Simulation summary

ordered Ca2LaAl0.5In0.5O (#139) was studied in vdW-DF-C09, where its average DOS within approximately ±0.2 eV of the Fermi level equals 0.265 states/eV per atom.

Within OFR2, PdBaSi3 (#107) is found to have an average DOS within approximately ±0.2 eV of the Fermi level of 0.376 states/eV per atom.